Computed values

1. Al5Ag5Ba2 [Amm2]: r²SCAN (remark: metallic, and in good metals electrons carry most of the heat) Pugh ratio (K/G) 1.80, longitudinal wave velocity 4.26 km s⁻¹, transverse speed of sound 2.41 km s⁻¹, average sound velocity 2.68 km s⁻¹, Debye temperature (Θ_D) 284 K, minimum lattice contribution to the thermal conductivity 0.64 W/m-K
2. Ti4WIr [P-3m1]: r²SCAN (remark: metallic, and in good metals electrons carry most of the heat) Pugh ratio (K/G) 2.76, longitudinal wave velocity 5.17 km s⁻¹, transverse speed of sound 2.56 km s⁻¹, average sound velocity 2.87 km s⁻¹, Debye temperature (Θ_D) 341 K, minimum lattice contribution to the thermal conductivity 0.91 W/m-K
3. Sn2In2Sr [P-3m1]: r²SCAN (remark: metallic, and in good metals electrons carry most of the heat) Pugh ratio (K/G) 5.21, longitudinal wave velocity 2.87 km s⁻¹, transverse speed of sound 1.12 km s⁻¹, average sound velocity 1.27 km s⁻¹, Debye temperature (Θ_D) 120 K, minimum lattice contribution to the thermal conductivity 0.28 W/m-K
4. Tl2Au2P2Se6 [C2/m]: r2SCAN+rVV10 Pugh ratio (K/G) 3.36, longitudinal wave velocity 2.43 km s⁻¹, transverse speed of sound 1.12 km s⁻¹, average sound velocity 1.26 km s⁻¹, Debye temperature (Θ_D) 127 K, minimum lattice contribution to the thermal conductivity 0.30 W/m-K